Formula & System & Theory & Remark & Arrhenius desorption activation energy of the intact molecule at 250 °C [eV] & Common logarithm of k_des in s⁻¹ for the molecularly adsorbed species leaving intact at 150 °C & Common logarithm of k_des in s⁻¹ for the molecularly adsorbed species leaving intact at 250 °C & Common logarithm of k_des in s⁻¹ for the molecularly adsorbed species leaving intact at 350 °C & Common logarithm of k_des in s⁻¹ for the molecularly adsorbed species leaving intact at 450 °C \\
\hline
amorphous SiO2 with 4.1 OH per nm² & acetylacetone (enol) adsorbed, 1.45 nm² cell & transition-state theory on HSE06-D3(BJ)//r2SCAN+rVV10 & not checked against measurements; one patch of a glass that a learned potential made; the slab has a lower form & 1.09 & 5.1 & 7.6 & 9.3 & 10.5 \\